Simulation summary

TiW₂NbSe₈ in P-6m2, no. 187, Sb-for-W substitution (SbW), 1 of 8 replaced by DFT-r2SCAN (remark: doubtful: it includes the strain energy of another functional's geometry) => energy of substitution 3.88 eV
Ta₃C₂ in R-3m, no. 166, Zr-for-Ta substitution (ZrTa) (6-fold site), 1 of 21 replaced by r2SCAN-L (remark: doubtful: it includes the strain energy of another functional's geometry) => energy of substitution -0.69 eV